- ScAlO3 (P21/m), +1.5% biaxial strain in the (100) plane: r2SCAN longest distance from O to its first shell of neighbours 2.185 Å, strain normal to the (100) plane -1.549 %
- β-gallium oxide (C2/m), +1% (001) biaxial strain: r2SCAN longest distance from O to its first shell of neighbours 2.090 Å, strain normal to the (001) plane -0.601 %
- o-hafnium oxide (Pca2_1), -1.5% axial strain in the [001] direction: r2SCAN longest distance from O to its first shell of neighbours 2.223 Å, mean transverse strain 0.332 %
- orthorhombic SrCuO2, -1% (010) biaxial strain: r2SCAN longest distance from O to its first shell of neighbours 1.948 Å, strain normal to the (010) plane 0.658 %
- orthorhombic distrontium cuprate (Immm): r2SCAN longest distance from O to its first shell of neighbours 1.964 Å
- Mg2V2O7 (P-1): r2SCAN longest distance from O to its first shell of neighbours 1.810 Å
- monoclinic magnesium metavanadate (C2/m), +0.8% (001) biaxial strain: r2SCAN (remark: doubtful: this method may have relaxed the cell to another structure than the given one) longest distance from O to its first shell of neighbours 2.307 Å, strain normal to the (001) plane -0.700 %
- monoclinic tin sesquioxide (C2/m), +1% (001) biaxial strain: r2SCAN+D3(BJ) longest distance from O to its first shell of neighbours 2.116 Å, strain normal to the (001) plane -0.333 %
- monoclinic CaCdAl8O14 (C2), -0.75% axial strain in the [010] direction: r2SCAN longest distance from O to its first shell of neighbours 1.801 Å
- orthorhombic Sr2Bi2O7 (Imma), -2.4% axial strain in the [001] direction: HSE06 longest distance from O to its first shell of neighbours 2.133 Å, mean transverse strain 0.596 %
- monoclinic gadolinium pyrosilicate (C2/m), +1.5% (100) biaxial strain: PBEsol longest distance from O to its first shell of neighbours 1.646 Å, strain normal to the (100) plane -1.316 %
- YNbO4 (P2/c), +1.2% uniaxial strain along [100]: HSE06 longest distance from O to its first shell of neighbours 1.967 Å, mean transverse strain -0.358 %
- monoclinic ruthenium tetroxide (C2/c), at a pressure of 6 GPa: HSE06+D3 longest distance from O to its first shell of neighbours 1.666 Å, change in volume -22.82 %
- monoclinic Li5CuO4 (C2/m), -1% (100) biaxial strain: HSE06 longest distance from O to its first shell of neighbours 1.959 Å, strain normal to the (100) plane 0.759 %
- Ca2VO3 (Immm), +0.8% uniaxial strain along [010]: HSE06 longest distance from O to its first shell of neighbours 2.399 Å, mean transverse strain -0.141 %
- orthorhombic ordered Mg0.5Zn0.5O (Pmmn), -0.75% (100) biaxial strain: r2SCAN longest distance from O to its first shell of neighbours 2.151 Å, strain normal to the (100) plane 0.497 %
- Bi2GeO5 (Cmc21), +2% biaxial strain in the (001) plane: r2SCAN longest distance from O to its first shell of neighbours 2.838 Å, strain normal to the (001) plane -0.671 %
- monoclinic Ba2BiTaO6 (C2/m), +1% axial strain in the [001] direction: r2SCAN longest distance from O to its first shell of neighbours 1.999 Å, mean transverse strain -0.328 %
- orthorhombic NiSbO2 (C222_1): r2SCAN longest distance from O to its first shell of neighbours 2.268 Å
- In2O3 (Pbcn), +1.5% biaxial strain in the (010) plane: HSE06 longest distance from O to its first shell of neighbours 2.331 Å, strain normal to the (010) plane -1.274 %
- orthorhombic La2SeO5 (Aem2): r2SCAN longest distance from O to its first shell of neighbours 2.390 Å